Simulation summary

Calculations on a F dopant on an O site (next to 1 Fe and 2 Sb) in FeSbO₄ (iron(III) antimonate) (Cmmm) (1/16 substitution) with LDA+U (remark: doubtful) yield a net spin magnetization integrated over the cell of 0.132 Bohr magnetons and a highest spin magnetic moment among all atomic sites of 4.099 Bohr magnetons.

Calculations on SnGe2SiO8 (Cmmm) with DFT-r2SCAN yield a unit-cell edge length a of 6.218 Å, a length of lattice vector b of 6.336 Å and a c lattice constant of 5.847 Å.